[RPBE ΔSCF on r2SCAN+rVV10 geometries] Rh(111) (clean surface), surface Rh atom (bonded to 9 Rh, and to W of the adsorbate; level with the adsorbate-free surface's top heavy atom) beside reacted W(CO)6 (split into C4O4W (on Rh) and 2 × CO (on Rh)), θ = 1.01 nm⁻² (remark: its lab check passed, but had no case like this; other products may be lower): binding energy of the Rh 3d5/2 photoemission line (zero at the Fermi level, calibrated using one measured line) = 307.11 eV, Rh 3d5/2 binding energy shift relative to the substrate peak = -0.11 eV